Calculated properties

Within scalar-relativistic r2SCAN, an isolated pair of neutral Cr and Tl atoms (lowest electronic state found, spin-unrestricted) is found to have a ⟨S²⟩(R = 0.7 Å) of 0.76, a ⟨S²⟩(R = 0.8 Å) of 0.76, a ⟨S²⟩(R = 0.9 Å) of 0.76, a ⟨S²⟩(R = 1 Å) of 0.76, a ⟨S²⟩(R = 1.1 Å) of 3.76 and a ⟨S²⟩(R = 1.2 Å) of 8.76.
Within scalar-relativistic r2SCAN, a free pair of neutral chromium and mercury atoms (lowest-energy spin-unrestricted solution found) is found to have a ⟨S²⟩(R = 1.3 Å) of 12.01, a ⟨S²⟩(R = 1.4 Å) of 12.02, a ⟨S²⟩(R = 1.5 Å) of 12.02, a ⟨S²⟩(R = 1.6 Å) of 12.01, a ⟨S²⟩(R = 1.8 Å) of 12.01 and a ⟨S²⟩(R = 2 Å) of 12.01.
an isolated pair of neutral Zr and Tc atoms (lowest electronic state found, spin-unrestricted) was studied in scalar-relativistic r2SCAN, where its ⟨S²⟩(R = 0.3 Å) equals 0.76, its ⟨S²⟩(R = 0.35 Å) equals 0.76, its ⟨S²⟩(R = 0.4 Å) equals 1.75, its ⟨S²⟩(R = 0.45 Å) equals 1.50, its ⟨S²⟩(R = 0.5 Å) equals 0.76 and its ⟨S²⟩(R = 0.6 Å) equals 0.76.
Within scalar-relativistic r2SCAN, a free pair of neutral calcium and copper atoms (lowest-energy spin-unrestricted solution found) is found to have a ⟨S²⟩(R = 1.1 Å) of 0.77, a ⟨S²⟩(R = 1.2 Å) of 0.77, a ⟨S²⟩(R = 1.3 Å) of 0.77, a ⟨S²⟩(R = 1.4 Å) of 0.77, a ⟨S²⟩(R = 1.5 Å) of 0.77 and a ⟨S²⟩(R = 1.6 Å) of 0.76.
an isolated pair of neutral K and Ta atoms (lowest electronic state found, spin-unrestricted) was studied in scalar-relativistic r2SCAN, where its ⟨S²⟩(R = 0.3 Å) equals 2.01, its ⟨S²⟩(R = 0.35 Å) equals 2.01, its ⟨S²⟩(R = 0.4 Å) equals 2.05, its ⟨S²⟩(R = 0.45 Å) equals 2.04, its ⟨S²⟩(R = 0.5 Å) equals 2.03 and its ⟨S²⟩(R = 0.6 Å) equals 2.01.
a free pair of neutral argon and indium atoms (lowest-energy spin-unrestricted solution found) was studied in scalar-relativistic r2SCAN, where its ⟨S²⟩(R = 0.6 Å) equals 0.95, its ⟨S²⟩(R = 0.7 Å) equals 0.76, its ⟨S²⟩(R = 0.8 Å) equals 0.76, its ⟨S²⟩(R = 0.9 Å) equals 0.76, its ⟨S²⟩(R = 1 Å) equals 0.76 and its ⟨S²⟩(R = 1.1 Å) equals 0.76.
Within scalar-relativistic r2SCAN, a free pair of neutral hafnium and bismuth atoms (lowest-energy spin-unrestricted solution found) is found to have a ⟨S²⟩(R = 0.45 Å) of 0.75, a ⟨S²⟩(R = 0.5 Å) of 0.75, a ⟨S²⟩(R = 0.6 Å) of 0.76, a ⟨S²⟩(R = 0.7 Å) of 0.75, a ⟨S²⟩(R = 0.8 Å) of 0.75 and a ⟨S²⟩(R = 0.9 Å) of 0.75.
an isolated pair of neutral C and Zn atoms (lowest electronic state found, spin-unrestricted) was studied in scalar-relativistic r2SCAN, where its ⟨S²⟩(R = 1.5 Å) equals 2.15, its ⟨S²⟩(R = 1.6 Å) equals 2.20 and its ⟨S²⟩(R = 1.8 Å) equals 2.24.